compound	case	functional	remark	NQCC C_Q for ¹⁷O [MHz]
am-InGaZnO$_4$	O atom (bonded to 1 In and 2 Zn; 2.97 Å from the defect) at an O vacancy holding two H (charge +2; as one H on metal and a hydroxyl; the missing O was bonded to 2 In and 1 Ga; nearest metals Ga at 1.8 Å, In at 2.1 Å, In at 3.0 Å, Ga at 3.7 Å and Ga at 3.7 Å)	LAK on r2SCAN geometries	such values missed their lab check; a learned potential made the glass	4.16